First-principles data

Formula & Space group & System & Functional & Remark & Result \\
\hline
LiIn & R-3m & - & PBE+D3(BJ) & doubtful: it includes the strain energy of another functional's geometry & E_f -0.20 eV atom⁻¹ \\
Ni3Al2Sb2 & Cm & +2.4% shear strain between [001] and [010] & DFT-PBE & - & electronic density of states near the Fermi level (within about 0.2 eV) 0.419 states/eV per atom; strain energy 1.945 meV per atom; σ_shear 1.573 GPa \\
Zr5NiSb3 & P63/mcm & - & DFT-PBE & - & highest spin moment of any atom 0.000 Bohr magnetons \\
Cd2Zn2S3Se & P3m1 & - & HSE06@PBE & - & calculated smallest direct gap 2.188 eV \\
CdSnSSe & P4/mmm & - & DFT-PBE & - & mean atomic volume 24.2 Å³/atom \\
Gd2SeP & R-3m & +1.5% biaxial strain in the (0001) plane & DFT-PBEsol & - & lattice strain perpendicular to the (0001) planes -1.280 % \\
palladium diantimonide & C2/c & - & DFT-PBEsol & - & mean bond length between the Sb site and its 4 nearest neighbours 2.724 Å \\
Rb4HfSe4 & P-43m & - & hybrid DFT (HSE06) & - & calculated bandgap energy 3.56 eV \\
Ga4NPAs2 & P-42m & Imm2 order with 100% unlike pairs & DFT-PBEsol & - & volumetric mass density 5.241 g cm⁻³; average nearest-neighbor distance ⟨d_NN⟩ 2.184 Å; cell parameter a 5.305 Å; cell parameter along the c axis 5.333 Å \\
AlIn & R-3m & - & PET-OMat-S (machine-learned potential) & doubtful: it relaxed to a cell whose proportions differ from the given one's by over 8% & bulk modulus 46 GPa \\
Hg2AsCl & R3m & - & RPBE & - & mean atomic volume 34.8 Å³/atom \\
lanthanum silver oxysulfide & P3m1 & -1.6% biaxial strain in the (0001) plane & PET-OMat-S (machine-learned potential) & - & frequency of the lowest Γ-point optical mode (negative values denote imaginary frequencies) 31.79 1/cm \\